Q: What does PBE give for ZrCoP (zirconium cobalt phosphide) (Pnma, no. 62)?
A: The shear modulus is 117 GPa and the Young's modulus is 294 GPa.

Task: estimate the r²SCAN+U result for La2CoTcO6 (P21/c).
Answer: volume 12.6 Å³/atom

Q: What does r²SCAN give for LiCo2S4 (Fd-3m)?
A: The density is 3.84 g/cm³, the energy above competing phases is 71 meV/atom, the cohesive energy is 3.90 eV/atom and the states at Fermi level is 0.79 per eV per atom.

Task: estimate the r²SCAN result for NaLiCr2S4 (sodium lithium chromium sulfide) (Imma, no. 74).
Answer: energy of formation -1.25 eV/atom

Task: estimate the r²SCAN result for PbBiO2F (P-1).
Answer: net moment 0.00 μB/atom

Q: What does r²SCAN give for WCoSi (tungsten cobalt silicide) (Cmcm, no. 63)?
A: The volume is 12.0 Å³/atom.

Task: estimate the PBE result for YSbO2S (P2_1/m, no. 11).
Answer: volume 20.3 Å³/atom

Q: What does r²SCAN give for Li3ScF6 (lithium scandium fluoride) (C2, no. 5)?
A: The energy of formation is -3.55 eV/atom.

Q: What does r²SCAN+U give for Sr4Co2O7 (strontium cobalt oxide) (C2/m, no. 12)?
A: The energy of formation is -2.36 eV/atom.

Task: estimate the HSE06 result for Mg2Nb2C (magnesium niobium carbide) (P-3m1, no. 164).
Answer: theoretical band gap 0.00 eV

Task: estimate the r²SCAN result for the Sc-Pt-In compound Sc2Pt5In4 (P-3m1, no. 164).
Answer: volume 18.9 Å³/atom

Task: estimate the r²SCAN+rVV10 result for CsTlBr4 (cesium thallium bromide) (I4_1/a, no. 88).
Answer: density 4.48 g/cm³, energy above competing phases 35 meV/atom and cohesive energy 2.60 eV/atom

Q: What does r²SCAN give for ZrNiBC (P4/nmm, no. 129)?
A: The bulk modulus is 227 GPa.

Q: What does r²SCAN give for CuInGaO4 (copper indium gallium oxide) (R3m, no. 160) (remark: the magnetic order is undecided)?
A: The net moment is 0.15 μB/atom.

Q: What does r²SCAN give for Rb2TaNbO6 (rubidium tantalum niobium oxide) (Pmm2, no. 25)?
A: The energy of formation is -2.77 eV/atom.

Q: What does r²SCAN give for TaFeSi (tantalum iron silicide) (Pnma, no. 62)?
A: The energy of formation is -0.53 eV/atom.